| Compound | System | Theory | Remark | Result |
|---|---|---|---|---|
| V_In near the Al2O3/In0.5Ga0.5As(001) interface (As-terminated In0.5Ga0.5As) | In0.5Ga0.5As side of interface 2, 8.4 Å in, lower (001) face of In0.5Ga0.5As with As termination against Al2O3, 4 As first neighbours | HSE | one site in one model; one charge is only metastable; this method missed its lab check | defect transition level (-2/-3) above EV of In0.5Ga0.5As 0.60 eV; (-2/-3) charge transition level below the CBM of In0.5Ga0.5As -0.08 eV; Et − Ev (-2/-3), a-Al2O3 4.18 eV; E_CBM(a-Al2O3) − ε(-2/-3) 1.25 eV |
| near-interface V_In in a pseudomorphic In0.5Ga0.5As/InP(001) heterostructure | 0.8 Å from interface 1 on the InP side, at a site with 2 As and 2 P nearest neighbours | HSE | one site in one model; a metastable level; a broken-symmetry spin state; this method missed its lab check | defect transition level (-1/-2) above EV of In0.5Ga0.5As 0.20 eV; (-1/-2) charge transition level below the CBM of In0.5Ga0.5As 0.31 eV; defect transition level (-1/-2) above EV of InP 0.67 eV; (-1/-2) charge transition level below the CBM of InP 0.66 eV |